Computed values

## an N vacancy near the interface of Al2O3 on Al0.25Ga0.75N(0001), 6.1 Å into the Al0.25Ga0.75N from interface 2, the N face, (000-1), of Al0.25Ga0.75N against Al2O3, at a site bonded to 1 Al + 3 Ga
hybrid DFT (HSE06) results
remark: one site in one model; this method missed its lab check; includes rebonding
vertical level above valence band of Al0.25Ga0.75N (charge 0 to -1): 4.33 eV
relaxation energy after the vertical transition (charge 0 to -1): 0.79 eV
vertical level above valence band of Al0.25Ga0.75N (charge -1 to 0): 2.73 eV
relaxation energy after the vertical transition (charge -1 to 0): 0.80 eV
mass-weighted displacement ΔQ between the charge states (0/-1): 6.3 amu^½ Å

## gas-phase reaction GaMe2Cl + NH3 → GaMeCl(NH2) + CH4
ωB97M-V//PBE0-D3(BJ) results
remark: not checked against measurements
reaction enthalpy at 298 K: -51.0 kJ/mol
Gibbs energy of reaction at 298 K and 1 bar: -49 kJ/mol
Gibbs energy of reaction at 500 K and 1 bar: -48 kJ/mol
Gibbs energy of reaction at 700 K and 1 bar: -48 kJ/mol

## a Si dangling bond (backed by three N) near the interface of Si3N4 on the polar faces of Al0.25Ga0.75N, 5.1 Å into the amorphous Si3N4 from interface 2, the N face, (000-1), of Al0.25Ga0.75N against Si3N4, total charge 0, reaction: Si• + HF → Si-F + H
DFT (r2SCAN) results
remark: one path at one site in one model; the start was held apart, and is no minimum; a higher saddle may be missing; more than one step, with one saddle converged; the path dips below its start; only H's modes are counted; not checked against measurements
zero-point correction to the forward barrier (with hydrogen): -0.187 eV
zero-point correction to the forward barrier (with deuterium): -0.132 eV
zero-point correction to the reverse barrier (with hydrogen): 0.005 eV
zero-point correction to the reverse barrier (with deuterium): 0.004 eV
zero-point correction to the reaction energy (with hydrogen): -0.193 eV
zero-point correction to the reaction energy (with deuterium): -0.136 eV

## hydroxylated monoclinic ZrO2(-111) with 4.5 bridging OH/nm², reaction O-Hf(NMe2)3* + H2O → O-Hf(NMe2)2(OH)* + HNMe2 (co-reactant's ligand exchange; following O-H* + Hf(NMe2)4 → O-Hf(NMe2)3* + HNMe2; the grafted Hf is bonded to two O of the surface), A = 1.33 nm² per surface cell
r2SCAN+rVV10 results
zero-point correction to the activation barrier (from the adsorbed state): -0.10 eV
zero-point correction to the transition-state energy (relative to the separated reactants): 0.02 eV
zero-point correction to the adsorption energy before reaction: 0.12 eV
zero-point correction to the reaction energy (from the separated reactants to the separated products): 0.10 eV

## SiO2, recoiling O atom, α-quartz structure, bonded to 2 Si, 180-atom cell at 0 K, kicked along [-0.78 1 -0.22 -0.16], 89° from pointing at a bonded neighbour, on a line that passes 0.8 Å from the O atom 3.5 Å ahead
r2SCAN molecular dynamics results
remark: not checked against measurements
energy stored in the relaxed damage (after a recoil of 13.1 eV): 7.59 eV
energy stored in the relaxed damage (after a recoil of 14.3 eV): 7.60 eV

## gas-phase reaction InCp3 + H2O → InCp2(OH) + CpH
r2SCAN-D4//PBE0-D3(BJ) results
remark: not checked against measurements; the saddle lies below the separated products; the barrier from the reactants' complex may be much higher
activation enthalpy at 298 K (one step, from separated reactants): -0.8 kJ/mol

## non-crystalline Al2O3 with 7.2 surface OH groups per square nanometer, reaction O-H* + MoCl5 → O-MoCl4* + HCl at a full inhibitor layer of (dimethylamino)trimethylsilane (bound by SiMe3(NMe2) + H* → SiC3H9* + C2H7N; 2.7 per nm²), less one molecule per cell,, at a gas pressure of 10 Pa, in a 1.11 nm² simulation cell
transition-state theory on optB88-vdW//r2SCAN+rVV10 results
remark: not checked against measurements; one patch of a glass that a learned potential made; the slab has a lower form; with estimated vibrations
Arrhenius activation energy of the reaction from the adsorbed state (400 °C): 0.05 eV
log10 of the rate constant of the reaction from the adsorbed state in s⁻¹ (400 °C): 12.8
log10 of the reverse rate constant in s⁻¹ (400 °C): 11.8
log10 of the reaction probability per collision (400 °C): 0.0

## chain-C6 adsorbed on Si-terminated tetragonal MoSi2(112), chain-C6: a chain of bare carbon atoms
rev-vdW-DF2 results
remark: this method missed its lab check
formation energy (against CH4(g) and H2(g)): 9.84 eV

## tetragonal (P42/nmc) phase of ZrO2 doped with Gd on 6.25% of cation sites, with 1.56% of the O sites vacant for charge compensation, film constrained in plane to the (111) net of the polar phase, biaxially strained by +3%, own lowest-energy orientation, alloy modeled by one Zr30Gd2O63 SQS
DFT (LDA) results
remark: not checked against measurements; the tetragonal cell is distorted, and is tetragonal only on average
mean optical permittivity: 5.39

## Ag self-diffusion along the Σ17 (410)[001] symmetric tilt grain boundary in fcc Ag
RPBE results
remark: the same calculation in r2SCAN missed its lab check
activation energy including any defect formation (along [001]): 0.22 eV
activation energy including any defect formation (along [1-40]): 0.62 eV

## reaction MoF* → Mo* + F* on Mo/N-terminated β-Mo2N(001)
harmonic transition-state theory on RPBE//rev-vdW-DF2 results
log10 of the forward rate constant in s⁻¹ (200 °C): -1.3
log10 of the forward rate constant in s⁻¹ (300 °C): 1.1
log10 of the forward rate constant in s⁻¹ (400 °C): 2.8
log10 of the backward rate constant in s⁻¹ (300 °C, per site at unit coverages): 8.5

## reaction MoO2I2(g) + 4 BH3(g) → Mo(s) + 2 BH2OH(g) + 2 BH2I(g) + H2(g)
RPBE//rev-vdW-DF2 results
remark: this method missed its lab check, putting depositions too far uphill
electronic reaction energy: -3.11 eV
reaction free energy with each gas at 1 bar (200 °C): -2.89 eV
reaction free energy with each gas at 1 bar (300 °C): -2.88 eV
reaction free energy with each gas at 1 bar (400 °C): -2.88 eV

## clean Cu(111), MoO2Cl2 adsorbed on a full inhibitor layer of acetylacetone (enol) (bound by Hacac → C5H7O2* + ½ H2; 2.7 per nm²), A = 1.48 nm² per cell
optB88-vdW//r2SCAN+rVV10 results
remark: not checked against measurements; the adsorbed precursor is ionized, so this holds only at about one per cell
molecular adsorption energy (negative if bound): -0.72 eV

## ScNiGe (Pnma), r2SCAN structure, axes b < a < c
DFT (r2SCAN) results
product ρλ of resistivity and mean free path (constant mean free path, along a): 19.8 ×10⁻¹⁶ Ω m²
product ρλ of resistivity and mean free path (constant mean free path, along b): 10.4 ×10⁻¹⁶ Ω m²
product ρλ of resistivity and mean free path (constant mean free path, along c): 30.3 ×10⁻¹⁶ Ω m²
product ρλ of resistivity and mean free path (constant mean free path, from the conductivity's mean over directions): 16.7 ×10⁻¹⁶ Ω m²

## (100) silicon with a 2×1 dimer reconstruction and every dimer atom singly Cl-terminated, etch step Cl2(g) → Cl (on the site's neighbour Si) + Cl (on the site's own Si), with the surface's Si-Si (the named bond) parted (the first reaction of Cl2 near the Si-Si dimer bond of (*O)(*Si)(*SiCl)SiCl; O inserted in one of its back bonds), simulation cell of 1.18 nm²
transition-state theory on HSE06-D3(BJ)//r2SCAN+rVV10 with a ωB97M-V cluster correction results
remark: r2SCAN+rVV10 missed its lab check on barriers; another bond may react more easily
log10 of the rate of crossing the barrier in s⁻¹ (from the gas at 1 Torr, per free site, 25 °C): -12.3
log10 of the rate of crossing the barrier in s⁻¹ (from the gas at 1 Torr, per free site, 250 °C): -5.9
log10 of the rate of crossing the barrier in s⁻¹ (from the gas at 1 Torr, per free site, 600 °C): -2.4
log10 of the rate constant of crossing the barrier in s⁻¹ (from the adsorbed state, 25 °C): -5.2
log10 of the rate constant of crossing the barrier in s⁻¹ (from the adsorbed state, 250 °C): 2.1

## oxidation by aqueous H2O2 of the Si-Si bond at a (100)-like SiF2-Si edge site of the H-terminated Si10 cage model of silicon, microsolvated by 3 additional H2O, c(etchant) = 1 mol/L, oxidation in multiple steps
PBE0-D3(BJ)/SMD//B3LYP-D4 results
remark: this method missed its lab check; in ωB97M-V/SMD it lies below a neighboring minimum, so is no barrier from that side
Gibbs energy of the first transition state relative to the separated reactants (Si-O forms and H transfer, 25 °C): 38.1 kJ/mol

## breaking of the In-N bond in a cluster model of InN, In(OH)2(H2O)-NH2, on reaction with OH⁻ in the aqueous phase, hydrolysis reaction, 3 additional explicit waters, etchant concentration 1 mol/L
ωB97M-V/SMD//B3LYP-D4 results
remark: this method missed its lab check; includes the metal's uptake of water; the metal may hold too few waters
Gibbs energy of the reactant complex relative to the separated reactants (25 °C): -24.2 kJ/mol
Gibbs energy of the transition state relative to the separated reactants (In-N breaks, 25 °C): 3.8 kJ/mol
Gibbs energy of the product complex relative to the separated reactants (25 °C): 0.7 kJ/mol

## gas-phase reaction LaCp2(NHtBu) → LaCp2 + NHtBu
ωB97M(2)//PBE0-D3(BJ) results
remark: not checked against measurements
bond dissociation enthalpy at 298 K: 370.4 kJ/mol

## β-gallium oxide, C_i center, charge +3, spin 1/2, about Cs symmetry, nucleus: Ga with 6 O at 1.92 to 2.10 Å, 4.59 Å from the atom with the most spin
hybrid DFT (HSE06) results
remark: this charge is never the stable one; the isotropic part lacks core polarization
isotropic ⁶⁹Ga hyperfine coupling a: 20.8 MHz
axial ⁶⁹Ga hyperfine coupling b (A∥ = a + 2b): 1.01 MHz

## yttrium rhodium silicide (YRh2Si) (P63/mmc), relaxed using the r2SCAN functional
DFT-PBEsol results
product ρλ of resistivity and mean free path (constant mean free path, along a): 57.2 ×10⁻¹⁶ Ω m²
product ρλ of resistivity and mean free path (constant mean free path, along c): 11.7 ×10⁻¹⁶ Ω m²
product ρλ of resistivity and mean free path (constant mean free path, from the conductivity's mean over directions): 24.8 ×10⁻¹⁶ Ω m²

## Co single atom + 2 V_Se2 (adjacent columns) in free-standing 1H-WSe2 monolayer, at its adsorption site
r2SCAN+rVV10 results
Bader charge of Co: 0.06 e
Hirshfeld moment of Co: 2.03 μB
net spin moment: 3 μB
shortest Co-W distance: 2.43 Å
shortest Co-Se distance: 2.48 Å

## [Ru(C2HO4)(H2O)5]²⁺(aq), octahedral, doublet, ligand bound by 1 carboxyl O, protonated at carboxyl O; ligand, in any protonation state: oxalate
B3LYP-D4/C-PCM with no outer waters results
O-H bond length of the most positive H: 0.975 Å
zero-point energy: 440.0 kJ/mol
coordination number of Ru: 6

## the aqueous conversion of [La(C2H3O2)(H2O)8]²⁺ (tricapped trigonal prismatic, singlet, ligand bound by 1 carboxyl O) to [La(C2H3O2)(H2O)7]²⁺ (dodecahedral, singlet, ligand bound by 1 carboxyl O), balanced by liquid water; ligand, in any protonation state: acetate
LC-ωPBE-D3(BJ)/SMD//B3LYP-D4 with no outer waters results
remark: not checked against measurements
standard Gibbs energy change at 25 °C: -0.1 kJ/mol

## gas-phase dissociative ionization e⁻ + ZnCl(NEt2) → ZnCl + NEt2⁺ (rearranged) + 2 e⁻
ωB97M-V//ωB97X-D3(BJ) results
remark: not checked against measurements
thermochemical threshold energy at 0 K: 8.05 eV

## F⁻-induced scission of the Hf–O bond of Hf(OH)3-OSi(OH)3 (a model cluster for Hf silicate) in water, 3 additional explicit H₂O, etchant at 1 mol L⁻¹, path starting with binding of the new group at the metal center
LC-ωPBE-D3(BJ)/SMD//B3LYP-D4 results
remark: this method missed its lab check; the metal has fewer neighbors than in many solids, so may react far more easily than its film; the metal may hold too few waters; ωB97M-V's barriers on metals are below measured ones; forms with a further bridge, which can be much lower, were left out
Gibbs energy barrier at 25 °C (largest rise from the reactants or any minimum reached first): 50.3 kJ/mol
log10 of the Eyring rate per bond in s⁻¹ (25 °C, 1 mol/L of etchant): 4.0

## rutile TiO2 with 1 Zn for Ti and 1 W for Ti in 8 formula units, lowest arrangement found, stress-free, space group Cm, the ideal rutile cell's axes a ≤ b, single domain at 0 K and fixed strain
r2SCAN+rVV10 with PBEsol's Born charges and ε∞ results
remark: this method missed its lab check; a very soft mode makes the permittivity uncertain along one axis; functionals give different space groups; the cell is polar, so this may be a frozen ferroelectric's response; undoped rutile TiO2 comes out much too soft
mean static permittivity: 164
static permittivity along a: 210
static permittivity along b: 210
static permittivity along c: 72.7

## native oxide of Co metal (wurtzite CoO(0001) model, 5.7 bridging OH groups per nm²), reaction Ru(dmbd)(CO)3 → Ru(dmbd)(CO)2* + CO (Ru(dmbd)(CO)3 = tricarbonyl(2,3-dimethylbutadiene)ruthenium), A = 1.40 nm² per cell
r2SCAN+rVV10 results
length of the new Ru-O bond in the product: 2.20 Å

## silicon-rich a-SiN:H ([H] = 13 at.%, cell composition Si52N56H16), reaction Si-Si + H2O → Si-OH + H-Si of one molecule with one Si-Si bond, lowest located in a site search for this bond type
rev-vdW-DF2 on r2SCAN+rVV10 geometries results
remark: the same calculation in r2SCAN+rVV10 missed its lab check on reaction energies; the glass is a bond-switching model
reaction energy (from the free gas and the empty glass, negative if favourable): -2.77 eV

## β-Si3N4(0001) with 6.0 NH2/nm² and 6.0 NH/nm², band of the skeletal bend at C bonded to Mo and O (mixed with the skeletal bend at Mo bonded to five C and N; the higher in wavenumber of 2 such; 2 modes per cell) at the reacting site after the step Mo(CO)6 → Mo(CO)5* + CO, in-plane cell area of 1.5 nm²
rev-vdW-DF2 results
remark: such values missed their lab check in r2SCAN+rVV10; the product may have lower forms
harmonic wavenumber (intensity-weighted mean): 529 cm-1

## the gas-phase ion-pair formation e⁻ + CF3CH2CHF2 → CF3CH2⁻ + CHF2⁺ + e⁻, parent molecule: 1,1,1,3,3-pentafluoropropane
B2GP-PLYP-D3(BJ)//ωB97X-D3(BJ) results
remark: not checked against measurements
thermochemical threshold energy at 0 K: 11.26 eV

## third transition state in the aqueous cleavage of the Si-O bond of Si-OH at a corner of the cage Si4O6, whose other corners bear H (a cluster model of SiO2) by HF2⁻, 3 further explicit waters, etchant at 1 mol/L, associative path; at this point: Si-O breaks and H transfer
B3LYP-D4/C-PCM results
Si-O distance (bond to the leaving group): 2.770 Å
magnitude of the imaginary frequency: 96 cm-1

## aluminum nitride (AlN) (P63mc), recoil event initiated on the nitrogen sublattice, wurtzite, PKA bonded to 4 Al, 192-atom supercell at 0 K, recoil direction [-0.79 -0.21 1 -0.34], 40° from the direction to a bonded neighbor, impact parameter 1.2 Å with the Al atom 1.5 Å ahead
r2SCAN molecular dynamics results
remark: not checked against measurements; from the kinematics of one head-on collision with a free atom
minimum Xe ion energy to give the threshold recoil (for any lasting damage): 81.5 eV
minimum electron energy to give the threshold recoil (for any lasting damage): 157 keV